Simulation summary

With r²SCAN, we obtain for ScPdAuSn intermetallic [F-43m, cubic] a density ρ of 10.52 g cm⁻³, a mean distance to the closest neighbouring atom of 2.882 Å, an a of 6.656 Å and an avg. NN distance at the Au site (8 neighbors) of 2.882 Å. With r²SCAN, we obtain for silver indium antimonide (Ag3InSb2) [I4/mmm, tetragonal] a density ρ of 7.891 g cm⁻³, a mean distance to the closest neighbouring atom of 2.803 Å, an a of 3.966 Å, a length of lattice vector c of 18.24 Å and an avg. NN distance at the Ag site (6 neighbors) of 2.918 Å. With r²SCAN, we obtain for sodium palladium fluoride (Na2PdF6) [P-3m1, trigonal] a density ρ of 4.034 g cm⁻³, a mean distance to the closest neighbouring atom of 2.058 Å, an a of 5.483 Å, a length of lattice vector c of 4.211 Å and an avg. NN distance at the Na site (12 neighbors) of 2.676 Å. With r²SCAN, we obtain for Ta6W4CuRh intermetallic [I4/mmm, tetragonal] a density ρ of 16.72 g cm⁻³, a mean distance to the closest neighbouring atom of 2.759 Å, an a of 4.572 Å, a length of lattice vector c of 18.88 Å, an average nearest-neighbor distance around Cu (CN = 14) of 2.944 Å and an average nearest-neighbor distance around Rh (CN = 14) of 2.948 Å.